{"formula": "w-Zn0.67Mg0.33O with 8.33% In and 4.17% compensating vacancies on the cation sublattice", "case": "zero pressure, one Zn26Mg16In4O48 SQS, single-domain state", "xc": "r2SCAN+rVV10", "remark": "this method missed its lab check", "piezoelectric strain coefficient d33 [pm/V]": 87.0, "piezoelectric strain coefficient d31 [pm/V]": -29.5, "piezoelectric strain coefficient d15 [pm/V]": -7.5, "d33,f (clamped film, along c) [pm/V]": 26.24}
{"formula": "polar orthorhombic (Pca2_1) HfO2, Al on 6.25% of cation sites, Y on 6.25% of cation sites, compensating O vacancies on 3.12% of O sites", "case": "0 GPa, Hf28Al2Y2O62 quasirandom supercell, single configuration, single domain, 1-axis on the long axis, 3-axis on the polarization vector as defined from cubic fluorite", "xc": "DFT (PBEsol)", "remark": "not checked against measurements; the polar phase is strongly distorted; uncertain, as one strain is very soft", "piezoelectric strain coefficient d33 [pm/V]": 20.7, "piezoelectric strain coefficient d31 [pm/V]": -136.1, "piezoelectric strain coefficient d32 [pm/V]": -79.1, "piezoelectric strain coefficient d15 [pm/V]": 401.6, "piezoelectric strain coefficient d24 [pm/V]": 134.2}
{"formula": "Ca/Ta co-substituted wurtzite GaN with cation-site fractions of 25% Ca and 12.5% Ta", "case": "zero pressure, one Ga30Ca12Ta6N48 SQS, single-domain state", "xc": "HSE06 hybrid DFT", "remark": "the same calculation in r2SCAN+rVV10 missed its lab check; functionals disagree widely", "piezoelectric strain coefficient d33 [pm/V]": 3.6, "d33,f (clamped film, along c) [pm/V]": 0.12}
{"formula": "Mg/Sn co-substituted wurtzite AlN with cation-site fractions of 12.5% Mg and 12.5% Sn", "case": "zero pressure, one Al36Mg6Sn6N48 SQS, single-domain state", "xc": "HSE06 hybrid DFT", "remark": "the same calculation in r2SCAN+rVV10 missed its lab check", "piezoelectric strain coefficient d33 [pm/V]": 7.0, "piezoelectric strain coefficient d31 [pm/V]": -2.8, "piezoelectric strain coefficient d15 [pm/V]": -3.4, "d33,f (clamped film, along c) [pm/V]": 5.09}
{"formula": "vacancy-compensated Be-doped Pca2₁ HfO2, Be on 6.25% of cation sites and vacancies on 3.12% of O sites", "case": "0 GPa, Hf30Be2O62 quasirandom supercell, single configuration, single domain, 1-axis on the long axis, 3-axis on the polarization vector as defined from cubic fluorite", "xc": "r2SCAN+rVV10", "remark": "not checked against measurements", "piezoelectric strain coefficient d33 [pm/V]": -1.7, "piezoelectric strain coefficient d31 [pm/V]": -2.5, "piezoelectric strain coefficient d32 [pm/V]": -1.8, "piezoelectric strain coefficient d15 [pm/V]": 0.1, "piezoelectric strain coefficient d24 [pm/V]": 8.8, "d33,f (clamped film, along c) [pm/V]": -3.01}
{"formula": "wurtzite AlN with Si on 2.08% of the cation sites and C on 2.08% of the anion sites", "case": "stress-free, one quasi-random Al47SiCN47 cell, single domain", "xc": "r2SCAN meta-GGA", "remark": "the same calculation in r2SCAN+rVV10 missed its lab check", "piezoelectric strain coefficient d33 [pm/V]": 4.9, "piezoelectric strain coefficient d31 [pm/V]": -2.0, "piezoelectric strain coefficient d15 [pm/V]": -2.4, "d33,f (clamped film, along c) [pm/V]": 3.80}
{"formula": "hexagonal wurtzite AlN having Be on 18.8% of its cation sites and compensating vacancies on 6.25% of its N sites", "case": "zero pressure, one Al39Be9N45 SQS, single-domain state", "xc": "r2SCAN meta-GGA", "remark": "the same calculation in r2SCAN+rVV10 missed its lab check", "piezoelectric strain coefficient d33 [pm/V]": 5.5, "piezoelectric strain coefficient d31 [pm/V]": -2.2, "piezoelectric strain coefficient d15 [pm/V]": -2.1, "d33,f (clamped film, along c) [pm/V]": 4.12}
{"formula": "polar orthorhombic (Pca21) Hf0.5Zr0.5O2 with La on 6.25% of the cation sites, compensating vacancies on 1.56% of the O sites and uncompensated vacancies on 1.56% of the O sites", "case": "stress-free, one quasi-random Hf15Zr15La2O62 cell, single domain, axis 1 the long one and 3 along the polarization as counted from fluorite", "xc": "HSE06 hybrid DFT", "remark": "not checked against measurements", "piezoelectric strain coefficient d33 [pm/V]": -2.1, "piezoelectric strain coefficient d31 [pm/V]": -4.2, "piezoelectric strain coefficient d32 [pm/V]": -2.5, "piezoelectric strain coefficient d15 [pm/V]": -5.1, "piezoelectric strain coefficient d24 [pm/V]": 5.6, "d33,f (clamped film, along c) [pm/V]": -4.01}
{"formula": "Ca/Zr co-substituted wurtzite AlN with cation-site fractions of 16.7% Ca and 16.7% Zr", "case": "zero pressure, one Al32Ca8Zr8N48 SQS, single-domain state", "xc": "r2SCAN meta-GGA", "remark": "the same calculation in r2SCAN+rVV10 missed its lab check", "piezoelectric strain coefficient d33 [pm/V]": 13.5, "piezoelectric strain coefficient d31 [pm/V]": -5.7, "piezoelectric strain coefficient d15 [pm/V]": -3.9, "d33,f (clamped film, along c) [pm/V]": 7.58}
{"formula": "Be/Zr co-substituted wurtzite AlN with cation-site fractions of 4.17% Be and 4.17% Zr", "case": "zero pressure, one Al44Be2Zr2N48 SQS, single-domain state", "xc": "r2SCAN meta-GGA", "remark": "the same calculation in r2SCAN+rVV10 missed its lab check", "piezoelectric strain coefficient d33 [pm/V]": 6.1, "piezoelectric strain coefficient d31 [pm/V]": -2.4, "piezoelectric strain coefficient d15 [pm/V]": -2.4, "d33,f (clamped film, along c) [pm/V]": 4.56}
{"formula": "Zn/Zr co-substituted wurtzite AlN with cation-site fractions of 4.17% Zn and 4.17% Zr", "case": "zero pressure, one Al44Zn2Zr2N48 SQS, single-domain state", "xc": "r2SCAN meta-GGA", "remark": "the same calculation in r2SCAN+rVV10 missed its lab check", "piezoelectric strain coefficient d33 [pm/V]": 6.1, "piezoelectric strain coefficient d31 [pm/V]": -2.5, "piezoelectric strain coefficient d15 [pm/V]": -2.7, "d33,f (clamped film, along c) [pm/V]": 4.56}
{"formula": "wurtzite GaN with Yb on 25% of the cation sites", "case": "stress-free, one quasi-random Ga36Yb12N48 cell, single domain", "xc": "r2SCAN meta-GGA", "remark": "the same calculation in r2SCAN+rVV10 missed its lab check", "piezoelectric strain coefficient d33 [pm/V]": 9.8, "piezoelectric strain coefficient d31 [pm/V]": -4.2, "piezoelectric strain coefficient d15 [pm/V]": -3.8, "d33,f (clamped film, along c) [pm/V]": 6.00}